Computed values

r2SCAN+rVV10 predicts that a free-standing (100) film of 8 cation layers cut from anatase (I41/amd) TiO2 (2×1 cell, with 7 HF taken up on each face per 72 Å² cell) (remark: not checked against measurements; these methods wrongly put other TiO2 phases below rutile) has a total energy referenced to the bulk P42/mnm rutile phase and isolated HF molecules (T = 0 K) of -265.0 meV per cation and an E_bulk(parent crystal) − E_bulk(rutile, P42/mnm) of -4.3 meV per cation.